First-principles data

compound  symmetry  system  method  remark  result
Pd$_{2}$CuAg$_{5}$(112) surface  P4/mmm, tetragonal  -  DFT (r2SCAN)  on (112), with the saddle 0.04 eV below the gas  r2SCAN H$_{2}$(g) dissociative chemisorption barrier 0.00 eV
La3InC  Pm-3m  (100) surface  the study of a molecule's splitting in DFT (r2SCAN, on a path from the gas that only a learned potential relaxed)  on the La2C side of (100)  r2SCAN H$_{2}$(g) dissociative chemisorption barrier 0.00 eV
TaSi2  I4/mmm  (101) surface  DFT (r2SCAN)  on (101), nearest to Ta  r2SCAN H$_{2}$(g) dissociative chemisorption barrier 0.08 eV; r²SCAN barrier height ΔE‡ for dissociating adsorbed H$_{2}$ 0.07 eV; H$_{2}$ dissociation TS energy (r2SCAN) -0.39 eV
ZrAlSb(001) surface  P4/nmm, tetragonal  -  DFT (r2SCAN)  -  r2SCAN H$_{2}$(g) dissociative chemisorption barrier 1.78 eV; r²SCAN barrier height ΔE‡ for dissociating adsorbed H$_{2}$ 1.95 eV; H$_{2}$ dissociation TS energy (r2SCAN) 1.78 eV; H$_{2}$ adsorption energy ΔE$_{ads}$ in the molecular state from r2SCAN -0.17 eV